compound	method	remark	thermochemical threshold energy at 0 K [eV]
gas-phase dissociative electron attachment e⁻ + Si(NMe2)(OMe) → Si(NMe2)⁻ + OCH3	r2SCAN-D4//ωB97X-D3(BJ)	not checked against measurements; a ground state's spin is unsure	4.00
the gas-phase dissociative electron attachment e⁻ + SiHFCl → SiFCl + H⁻	ωB97M-V//ωB97X-D3(BJ)	not checked against measurements	0.94